{"compound": "amorphous In-Ga-Zn-O (In:Ga:Zn = 2:1:3)", "system": "O atom (bonded to 2 In and 1 Ga; to 2 In, 1 Ga and 1 Zn without the defect; 2.84 Å from the defect) at an O vacancy (charge +2; the missing O was bonded to 2 In and 2 Zn; nearest metals In at 2.4 Å, In at 2.4 Å, Zn at 2.6 Å, Zn at 3.4 Å and Zn at 3.5 Å)", "method": "LAK on r2SCAN geometries", "remark": "such values missed their lab check; a learned potential made the glass", "quadrupole coupling C_Q of ¹⁷O [MHz]": 3.91}
{"compound": "transition state 3 for aqueous-phase rupture of the Si–N bond by H3PO4 in a SiF3-NHSiH3 cluster representing silicon nitride", "system": "4 further explicit waters, etchant at 1 mol/L, associative path; at this point: Si-O forms", "method": "B3LYP-D4/C-PCM", "Si-N distance (bond to the leaving group) [Å]": 1.923, "magnitude of the imaginary frequency [cm-1]": 80, "Si-O distance (forming bond) [Å]": 2.866, "angle between the forming bond and the bond to the leaving group [degrees]": 88}
{"compound": "wurtzite-type GaN with magnesium substituted on 25% and tin on 25% of the cation sites", "system": "zero pressure, single Ga24Mg12Sn12N48 SQS realization, lowest switching path found with all atoms free to move independently, 48 f.u.", "method": "HSE06 on r2SCAN+rVV10 geometries", "calculated band gap (at the transition state) [eV]": 1.5}
{"compound": "hydroxylated (0001) surface of α-Al2O3 with a bridging OH density of 15.3 nm⁻²", "system": "reaction O-AlBr2* + H2O → O-AlBr(OH)* + HBr (co-reactant's ligand exchange; following O-H* + AlBr3 → O-AlBr2* + HBr; the grafted Al is bonded to one O and two OH of the surface), 1.37 nm² surface cell", "method": "r2SCAN+rVV10", "remark": "not checked against measurements", "adsorption energy before reaction (negative if bound) [eV]": -0.84}
{"compound": "a-InGaZnO (In:Ga:Zn = 5:1:3) with one O atom replaced by Cl", "system": "oxygen site, original nearest neighbors: Ga 1.79 Å, Zn 1.88 Å, In 2.10 Å", "method": "DD-PBE0", "remark": "a learned potential made the glass; not checked against measurements; one site in one model", "Fermi level, counted upwards from the conduction band minimum, at which the ion takes two electrons and parts into a neutral O vacancy and a distant ion (charge +1) [eV]": -0.24}
{"compound": "monoclinic gallium(III) oxide", "system": "Fe_Ga-Zn_Ga, charge +1, spin 3/2, on the Ga site with 4 O at a mean 1.84 Å and the Ga site with 6 O at a mean 2.00 Å, about C1 symmetry, nucleus: Ga with 6 O at 1.91 to 2.11 Å, 3.09 Å from the atom with the most spin", "method": "PBEsol on HSE06 geometries", "remark": "the ground state is unsure", "quadrupole coupling eQVzz/h of ⁶⁹Ga [MHz]": 18.8, "net spin on the atom (in its Voronoi cell) [electrons]": 0.004}
{"compound": "amorphous Ga-Zn oxide (Ga:Zn = 1:5)", "system": "Zn atom (bonded to 4 O; 3.55 Å from the defect) at an O vacancy (charge +2; the missing O was bonded to 1 Ga and 2 Zn; nearest metals Ga at 1.8 Å, Zn at 2.1 Å, Zn at 2.5 Å, Zn at 3.2 Å and Zn at 3.6 Å)", "method": "HSE06 on r2SCAN geometries", "remark": "such values missed their lab check; a learned potential made the glass", "quadrupole coupling C_Q of ⁶⁷Zn [MHz]": 19.4}
{"compound": "perovskite BaTiO3 with 2 K for Ba and 2 Ta for Ti per 8 formula units", "system": "single SQS, zero stress, Cm, pseudocubic a ≤ b ≤ c, monodomain, 0 K, clamped", "method": "r2SCAN+rVV10 with PBEsol's Born charges and ε∞", "remark": "this method missed its lab check; the cell is polar, so this may be a frozen ferroelectric's response", "lowest principal static permittivity": 36.1, "middle principal static permittivity": 63.0, "highest principal static permittivity": 80.7}
{"compound": "wurtzite-type GaN with zinc substituted on 37.5% and tungsten on 12.5% of the cation sites", "system": "zero pressure, single Ga24Zn18W6N48 SQS realization, lowest switching path found with all atoms free to move independently, 48 f.u.", "method": "HSE06 on r2SCAN+rVV10 geometries", "remark": "not checked against measurements; a structure has almost no gap, so the k-mesh may be too coarse", "switching barrier [meV per formula unit]": 56.8}
{"compound": "aqueous oxidation of the Si-H bond of SiH(CH3)2-H (a cluster model of hydrogen-rich SiC or SiCO) by H2O2", "system": "single-step oxidation in 1 M etchant, 3 extra water molecules treated explicitly", "method": "B3LYP-D4/C-PCM", "remark": "this method missed its lab check", "Gibbs energy rise at 25 °C (between the two points that set ωB97M-V's barrier) [kJ/mol]": 146.4}
{"compound": "β-Si3N4(0001) with 6.0 NH2/nm² and 6.0 NH/nm²", "system": "band of the symmetric N-H stretch of weakly hydrogen-bonded NH2 bonded to Si (3 modes per cell) at the reacting site before the step N-H* + SiPh(OMe)3 → N-SiPh(OMe)2* + MeOH, cell area 1.5 nm²", "method": "r2SCAN+rVV10", "mean length of the stretching bonds [Å]": 1.011, "Cartesian force constant between the bond's two atoms (along the bond) [eV/Å²]": 41.8, "hydrogen-bond length from H to N [Å]": 2.24}
{"compound": "Al substituting for Si at the coincidence interface of Si-terminated CoSi2(111) with bcc Ta(110)", "system": "one solute atom per 1.22 nm², matched at 5:8 surface cells, rotated by 24.7°, Ta strained by 0.5% and -1.5%", "method": "r2SCAN meta-GGA", "remark": "not checked against measurements; an idealized interface, with no sites tried inside the Ta; the conductor would break within itself first", "free-surface segregation energy from a substitutional site in bulk CoSi2 (negative if bound) (solute on the CoSi2 fracture surface) [eV]": -0.06}